Simulation summary

At the HSE06@PBE level, Ge2SiN4 (Pm) shows a calculated band gap of 4.4 eV. Experiment gives unstrained SiC (beta, F-43m) a band gap of 2.4 eV. At the GW (G0W0@LDA) level, 3C-SiC (uniaxial strain ε = -1% along [001]) shows a calculated band gap of 2.2 eV.